Q: What does HSE06 hybrid DFT give for a lithium–boron defect pair (Li_Mg–B_Mg) in MgO (magnesium oxide) (space group Fm-3m) (charge +1, spin 1/2, about Cs symmetry, nucleus: Mg with 6 O at 2.00 to 2.20 Å, 2.2 Å from the atom with the most spin) (remark: HSE06, which gave the structure, may spread the hole too far)?
A: The ²⁵Mg NQCC is 4.91 MHz, the quadrupole asymmetry parameter is 0.04, the Voronoi atomic spin population ρ is 0.007 electrons, the spin-up minus spin-down s occupation in the atom's PAW sphere is -0.003 electrons, the integrated p spin density inside the atomic PAW sphere is 0.001 electrons and the d-projected spin magnetization within the atom's PAW sphere is 0.003 electrons.